WGeSi (space group Cmcm), (001) surface, 11.5 Å film by GGA-PBE (remark: doubtful: it includes the strain energy of another functional's geometry) → surface energy 1.91 J m-2
orthorhombic PdPt2Ni (space group Pmmm), (110) slab, 8.9 Å slab by GGA-PBE → surface energy 1.48 J m-2
anti-CdI2-type Ti2O (space group P-3m1), (10-10) slab, 5.2 Å slab by LDA (remark: doubtful: it includes the strain energy of another functional's geometry) → surface energy 2.86 J m-2
tetragonal ordered Zr0.5Ti0.5O2 (space group I41/a), (001) slab, 5.2 Å slab by rigid-ion Morse (force field) → surface energy 1.22 J m-2